{"formula": "Hf6Sn2As", "sg": "P-62m", "xc": "PET-OMat-S (machine-learned potential)", "elastic tensor component C44 [GPa]": 67.18, "Hill-averaged Poisson ratio": 0.311, "longitudinal wave speed cL in a polycrystal [km/s]": 3.912, "S-wave velocity of the polycrystalline material [km/s]": 2.050, "θD from elastic constants [K]": 246.2}
{"formula": "V2Fe3Al", "sg": "P4/mmm", "xc": "PET-OMat-S (machine-learned potential)", "elastic tensor component C44 [GPa]": 98.54, "Hill-averaged Poisson ratio": 0.287, "longitudinal wave speed cL in a polycrystal [km/s]": 6.652, "S-wave velocity of the polycrystalline material [km/s]": 3.635, "θD from elastic constants [K]": 530.5}
{"formula": "tetragonal ZrAg5", "sg": "#123", "xc": "MACE-MPA-0 (machine-learned potential)", "elastic tensor component C44 [GPa]": 47.35, "Hill-averaged Poisson ratio": 0.369, "longitudinal wave speed cL in a polycrystal [km/s]": 3.570, "S-wave velocity of the polycrystalline material [km/s]": 1.625, "θD from elastic constants [K]": 205.2}
{"formula": "trigonal SrRuTeO6", "sg": "#149", "xc": "SevenNet-l3i5 (machine-learned potential)", "elastic tensor component C44 [GPa]": 32.89, "Hill-averaged Poisson ratio": 0.330, "longitudinal wave speed cL in a polycrystal [km/s]": 5.048, "S-wave velocity of the polycrystalline material [km/s]": 2.545, "θD from elastic constants [K]": 347.2}
{"formula": "tetragonal MnRu5Si4", "sg": "#123", "xc": "SevenNet-0 (machine-learned potential)", "remark": "not the ground state", "elastic tensor component C44 [GPa]": 54.32, "Hill-averaged Poisson ratio": 0.389, "longitudinal wave speed cL in a polycrystal [km/s]": 6.237, "S-wave velocity of the polycrystalline material [km/s]": 2.662, "θD from elastic constants [K]": 384.0}
{"formula": "tetragonal Mn3Pd4In", "sg": "#139", "xc": "PET-OMat-S (machine-learned potential)", "remark": "not the ground state", "elastic tensor component C44 [GPa]": 73.02, "Hill-averaged Poisson ratio": 0.362, "longitudinal wave speed cL in a polycrystal [km/s]": 4.322, "S-wave velocity of the polycrystalline material [km/s]": 2.011, "θD from elastic constants [K]": 268.9}
{"formula": "rhombohedral Ti3MoSi4C8", "sg": "#160", "xc": "PET-OMat-S (machine-learned potential)", "elastic tensor component C44 [GPa]": 37.76, "Hill-averaged Poisson ratio": 0.321, "longitudinal wave speed cL in a polycrystal [km/s]": 8.405, "S-wave velocity of the polycrystalline material [km/s]": 4.314, "θD from elastic constants [K]": 631.2}
{"formula": "trigonal BaMoSbO6", "sg": "#163", "xc": "PET-OMat-S (machine-learned potential)", "elastic tensor component C44 [GPa]": 31.97, "Hill-averaged Poisson ratio": 0.330, "longitudinal wave speed cL in a polycrystal [km/s]": 5.009, "S-wave velocity of the polycrystalline material [km/s]": 2.525, "θD from elastic constants [K]": 332.6}
{"formula": "trigonal Pd2Zn3", "sg": "#164", "xc": "MACE-MPA-0 (machine-learned potential)", "elastic tensor component C44 [GPa]": 12.85, "Hill-averaged Poisson ratio": 0.396, "longitudinal wave speed cL in a polycrystal [km/s]": 3.825, "S-wave velocity of the polycrystalline material [km/s]": 1.590, "θD from elastic constants [K]": 210.1}
{"formula": "rhombohedral Mg4NiPd2Ag", "sg": "#166", "xc": "PET-OMat-S (machine-learned potential)", "elastic tensor component C44 [GPa]": 19.90, "Hill-averaged Poisson ratio": 0.386, "longitudinal wave speed cL in a polycrystal [km/s]": 4.264, "S-wave velocity of the polycrystalline material [km/s]": 1.835, "θD from elastic constants [K]": 243.8}
{"formula": "rhombohedral Ga4Al3P2As5", "sg": "#160", "xc": "PET-OMAD-S (machine-learned potential)", "elastic tensor component C44 [GPa]": 33.46, "Hill-averaged Poisson ratio": 0.266, "estimated Vickers hardness (empirical correlation) [GPa]": 5.791, "longitudinal wave speed cL in a polycrystal [km/s]": 5.298, "S-wave velocity of the polycrystalline material [km/s]": 2.992, "θD from elastic constants [K]": 353.3}
{"formula": "rhombohedral Cs3Rb2AuSbAs", "sg": "#160", "xc": "PET-OMAD-S (machine-learned potential)", "elastic tensor component C44 [GPa]": 5.30, "Hill-averaged Poisson ratio": 0.287, "longitudinal wave speed cL in a polycrystal [km/s]": 2.283, "S-wave velocity of the polycrystalline material [km/s]": 1.247, "θD from elastic constants [K]": 122.3}